Simulation summary

crystal & case & theory & remark & change in the electron barrier on polarization switching (pointing away from the electrode minus toward it) [eV] \\
\hline
TiC/o-ZrO$_2$/TiC stack in short circuit ((001)-oriented Pca2_1 film, Ti-terminated (111) electrodes) & 8 cation planes thick, rock-salt TiC strained to fit the film, abrupt single-domain model, polarization counted from cubic fluorite & PBEsol on r2SCAN+rVV10 geometries & the same calculation in r2SCAN+rVV10 missed its lab check; includes any change in the interface's bonding & 0.11 \\
a shorted capacitor of polar (Pca21) Hf0.5Zr0.5O2 (001) between Ta-ended TaN(111) electrodes & 8 cation planes thick, ordered alloy, rock-salt TaN strained to fit the film, abrupt single-domain model, polarization counted from cubic fluorite, with 1 O removed for each outermost cation at its top interface, at the bottom electrode & RPBE on r2SCAN+rVV10 geometries & the same calculation in r2SCAN+rVV10 missed its lab check; an electrode reconstructed; includes any change in the interface's bonding & -0.86 \\